Simulation summary

compound; case; functional; remark; RA of the spin-up channel alone [fΩ m²]; spin-resolved specific resistance (spin down) [fΩ m²]
fcc Rh Σ3(111)[11̄0] symmetric tilt GB (coherent twin) with Ni solute; substituting for Rh, 1.33 solute atoms per nm²; PBEsol + Landauer transport; "the same calculation in r2SCAN missed its lab check on pure metals' clean boundaries; what a magnetic solute adds depends strongly on the functional; the functionals differ on the solute's moment; may not be converged; its magnetic state is unsure"; 0.217; 0.217
Mn solute at the fcc Cu Σ7 (321)[1̄11] STGB; substituting for Cu, 1.05 solute atoms per nm²; r2SCAN + Landauer transport; "this method missed its lab check on pure metals' clean boundaries; the functionals differ widely on the added resistance; what a magnetic solute adds depends strongly on the functional; may not be converged"; 0.302; 0.344